Calculated properties

Si: silicon with 1 B and 1 Si added, structure fb6aee; r2SCAN meta-GGA; net change in energy since the start: -0.17 eV